DFT results

1. polar orthorhombic Hf0.5Zr0.5O2 (space group 29) with cation-site Ba at 3.12% and compensating O vacancies on 1.56% of the O sublattice, lattice-matched to the polar phase's (111) plane under +2% biaxial strain, own minimum-energy orientation, cation disorder from a single Zr16Hf15BaO63 SQS: DFT-LDA (remark: not checked against measurements) relative energy with respect to the ferroelectric Pca2_1 film 0.0 meV per formula unit
2. P21/c-ZrO2, lattice-matched to the polar phase's (101) plane under +2% biaxial strain, in its own preferred orientation by energy: DFT (PBEsol) (remark: not checked against measurements) relative energy with respect to the ferroelectric Pca2_1 film 7.6 meV per formula unit
3. polar orthorhombic ZrO2 (space group 29) with cation-site Sc at 12.5% and compensating O vacancies on 3.12% of the O sublattice, lattice-matched to the polar phase's (001) plane under +2% biaxial strain, own minimum-energy orientation, cation disorder from a single Zr28Sc4O62 SQS: r2SCAN+rVV10 (remark: not checked against measurements; the polar phase is strongly distorted) relative energy with respect to the ferroelectric Pca2_1 film -14.1 meV per formula unit
4. Ga-doped tetragonal (P42/nmc) ZrO2 with Ga on 6.25% of cation sites and compensating vacancies on 1.56% of O sites, lattice-matched to the polar phase's (001) plane under -2% biaxial strain, own minimum-energy orientation, cation disorder from a single Zr30Ga2O63 SQS: DFT (PBEsol) (remark: the same calculation in r2SCAN+rVV10 missed its lab check) relative energy with respect to the ferroelectric Pca2_1 film -14.0 meV per formula unit
5. antipolar orthorhombic (Pbca) Hf0.5Zr0.5O2 with Mg on 6.25% of the cation sites and compensating vacancies on 3.12% of the O sites, clamped to the polar phase's (001) plane at -2% biaxial strain, in its own lowest orientation, one quasi-random Hf15Zr15Mg2O62 cell: DFT (PBEsol) (remark: not checked against measurements) relative energy with respect to the ferroelectric Pca2_1 film -41.4 meV per formula unit
6. La-doped tetragonal (P42/nmc) HfO2 with La on 12.5% of cation sites and compensating vacancies on 3.12% of O sites, lattice-matched to the polar phase's (001) plane under +2% biaxial strain, own minimum-energy orientation, cation disorder from a single Hf28La4O62 SQS: DFT-LDA (remark: the same calculation in r2SCAN+rVV10 missed its lab check; the polar phase is strongly distorted; the tetragonal cell is distorted, and is tetragonal only on average) relative energy with respect to the ferroelectric Pca2_1 film -21.5 meV per formula unit
7. Al-doped antipolar orthorhombic Pbca HfO2 with 12.5% Al on the cation sites and 3.12% charge-compensating O vacancies on the O sites, lattice-matched to the polar phase's (001) plane under 0% biaxial strain, own minimum-energy orientation, cation disorder from a single Hf28Al4O62 SQS: r2SCAN+rVV10 (remark: not checked against measurements; a more distorted form of the stress-free polar phase is lower) relative energy with respect to the ferroelectric Pca2_1 film 5.4 meV per formula unit
8. Ce-doped monoclinic HfO2 (P21/c) with 6.25% of cation sites substituted, lattice-matched to the polar phase's (001) plane under +3% biaxial strain, own minimum-energy orientation, cation disorder from a single Hf30Ce2O64 SQS: r2SCAN meta-GGA (remark: not checked against measurements) relative energy with respect to the ferroelectric Pca2_1 film -109.4 meV per formula unit